[one-shot HSE06 on r2SCAN+rVV10 orbitals and geometries] unsupported (010) nanosheet comprising 7 cationic layers of orthorhombic Pca21-ZrO₂, polar axis along c, clean surfaces (remark: not checked against measurements; the k-mesh can miss a band edge): ionisation energy I measured to the upper of the slab's two vacuum levels = 8.12 eV, ionization energy (IE) on the side with the lower vacuum energy = 7.99 eV, E_vac − E_CBM at the surface with the higher vacuum level = 3.08 eV, electron affinity of the surface with the lower vacuum level = 2.95 eV, computed VBM–CBM gap (counting any surface states) = 5.0 eV